We ran r²SCAN+rVV10 on K$_2$MgGeTe$_4$(110) surface in I$\bar{4}$2m (remark: may be polar) and found that its specific surface energy is 0.72 J m⁻².
We ran r²SCAN+rVV10 on C2A(010) surface in Ima2 and found that its specific surface energy is 1.81 J m⁻².
We ran r²SCAN+rVV10 on Cs$_2$N$_2$Cl(112) surface in C2/m and found that its specific surface energy is 0.23 J m⁻².
When the (0001) surface of berndtite (stannic sulfide) in P$\bar{3}$m1 is calculated with r²SCAN+rVV10, the specific surface energy is 0.14 J m⁻².
We ran r²SCAN on MnP-type nickel monosilicide(001) surface (no spin) and found that its specific surface energy is 1.91 J m⁻².
When In$_3$SbS$_6$(101) surface in P2$_1$/m is calculated with r²SCAN+rVV10, the specific surface energy is 0.32 J m⁻².
When ZrOTe(001) surface in P4/nmm is calculated with r²SCAN, the specific surface energy is 0.05 J m⁻².
We ran r²SCAN on the (110) surface of Mo$_3$Si$_4$ (molybdenum silicide) in I4/mmm and found that its specific surface energy is 2.18 J m⁻².